Crystal	Space group	Case	Theory	Remark	Result
LaRu3Si2	P6/mmm	-	GGA-PBEsol	-	formation enthalpy -0.65 eV per atom
LiPdSn₂	Fm3̄m, #225	on the lattice of LiPdGa2	MACE-MPA-0 (machine-learned potential)	without LO-TO splitting	highest Γ-point phonon frequency 431 cm-1